First-principles data

Compound  Space group  System  Functional  Remark  D_calc [g/cm^3]  Average nearest-neighbor distance [Å]  a [Å]  Length of lattice vector c [Å]  Smallest separation between any iron atom and another atom [Å]  observed
gamma-TiFeH₂  Cmmm  initialized in the P2/m phase  DFT-PBE  not the ground state  5.878  1.841  6.127  2.783  1.773  TiFeH2 (phase not stated): density = 5.47 g/cm³